DFT results

| Formula | Space group | Functional | Formation energy from the elements [eV/atom] |
|---|---|---|---|
| Cs1 H6 K1 Pd1 | F-43m | HSE06 | -0.3 |